Computed values

r2SCAN meta-GGA gives PdBe4Zn in P63mc a formation energy per atom of -0.30 eV/atom.
r2SCAN meta-GGA gives BaBi₂O₉Ta₂ in No. 139 an electron effective mass of 0.49 m0.